DFT results

| compound | system | method | remark | result |
|---|---|---|---|---|
| Si0.5Ge0.5(100)-2×1 capped with one F per dimer atom | etch step (*Ge)(*Si)SiF2 + HF(g) → (*Si)SiF3 + *GeH (HF breaking the Si-Ge back bond; once the site has reacted with 1 F2), initial bonded neighbors of one Si at the site: F 1.59 Å, F 1.59 Å, Si 2.34 Å, Ge 2.38 Å, 1.22 nm² slab cell | r2SCAN+rVV10 | not checked against measurements; one random arrangement of the alloy | energy of adsorption before the reaction step (negative if bound) -0.54 eV; ΔE from the separated reactants to the product -1.11 eV |
| reduced-density amorphous InGaZnO4 (ρ = 5.24 g cm⁻³) | Zn atom (bonded to 5 O; 2.54 Å from the defect) at an O vacancy (charge +2; the missing O was bonded to 2 In and 2 Zn; nearest metals In at 2.4 Å, Zn at 2.4 Å, Zn at 2.5 Å, In at 2.7 Å and Ga at 3.4 Å) | LAK on r2SCAN geometries | such values missed their lab check; a learned potential made the glass | zinc-67 quadrupolar coupling C_Q 21.0 MHz |
| the gas-phase dissociative electron attachment e⁻ + TeCl → Te⁻ + Cl | - | r2SCAN-D4//ωB97X-D3(BJ) | not checked against measurements | thermodynamic energy threshold E_thr at 0 K 0.79 eV |
| elementary step HN(CH3)2* → N(CH3)2* + H* on the Si-terminated (011) surface of IrSi (axes b < a < c) | - | RPBE//rev-vdW-DF2 | - | activation energy from the adsorbed reactant 0.81 eV; ETS − E(gas-phase reactant) -0.09 eV |
| the gas-phase reaction PtCl → Pt + Cl | - | a collision-limit estimate on CCSD(T)//PBE0-D3(BJ) | not checked against measurements; spin-orbit coupling is treated only roughly; a ground state's spin is unsure; the program warned about an electronic state | log10 of an upper bound on the high-pressure rate constant in s⁻¹ at 200 °C -15.5; log10 of an upper bound on the high-pressure rate constant in s⁻¹ at 300 °C -10.2; log10 of an upper bound on the high-pressure rate constant in s⁻¹ at 400 °C -6.5 |
| interstitial H near the interface of nitrided SiO2 on 4H-SiC(11-20) | depth of 5.5 Å in amorphous SiO2 from interface 1, 1 O neighbor(s) in charge state +1, 1 Si neighbor(s) in charge state -1 | HSE06 | one site in one model; its depth differs with its charge | net spin moment of the cell at charge +1 0.00 Bohr magnetons; nearest-neighbor distance of the H atom, to O, charge state +1 0.973 angstrom; IAO atomic charge of H for the defect in charge state +1 0.46 e |
| Ruddlesden-Popper phase Ca2ZrO4 | Pbca, epitaxial (001) film, biaxial strain -2%, axes a ≤ b referred to the ideal Ruddlesden-Popper cell | PBEsol on r2SCAN+rVV10 geometries | this method missed its lab check | electronic dielectric constant along a 4.22; electronic dielectric constant ε∞ along b 4.22; ε∞ (E ∥ c) 4.13 |
| Al0.25Ga0.75N coherently grown on (0001)-oriented GaN | Ga atom (bonded to 4 N at 1.95 to 1.96 Å; 3.4 Å from the defect's centre; 4.2 Å into the Al0.25Ga0.75N from the interface at the Ga face (0001) of GaN) at interstitial H (charge +1; 5.4 Å into the Al0.25Ga0.75N from the interface at the Ga face (0001) of GaN) in a stack | r2SCAN ΔSCF on HSE06 geometries | atoms' shifts narrowly missed their lab check; one small model of the interface; the alloy is an ordered stand-in | Ga 2p core-level shift relative to the same atom in the defect-free structure 0.34 eV |